{"formula": "trigonal La2O2CN2", "sg": "P-3m1", "xc": "r²SCAN shifted to the HSE06 gap", "refractive index at 589 nm (across c)": 1.90, "refractive index at 589 nm (along c)": 2.23}
{"formula": "Mn2Ni4Zn3", "sg": "P-3m1", "xc": "r²SCAN", "states at the Fermi level per eV per atom of its element (Mn 3d)": 0.25, "states at the Fermi level per eV per atom of its element (Ni 3d)": 0.42, "states at the Fermi level per eV per atom of its element (Zn 3d)": 0.008}